Formula  Space group  System  Functional  Result
Ti2IrPtSi4  Pm  Hf substituting for Ti (site 1 of 2), under +1.5% of biaxial strain in the (100) plane (on the ordered crystal's own axes), 25% Hf  DFT-LDA  lattice constant a 5.063 Å; unit-cell edge length b 3.988 Å; c 5.664 Å; avg. dopant–NN distance (11 neighbors) 2.824 Å; relative change in volume per atom 1.632 %
rhombohedral perovskite BiAlO$_{3}$  -  Sn atom occupying an Al lattice site, dopant: Sn, 12.5%  DFT (PBEsol)  lattice constant a 5.421 Å; c 13.39 Å; avg. dopant–NN distance (6 neighbors) 2.039 Å; relative change in volume per atom 3.282 %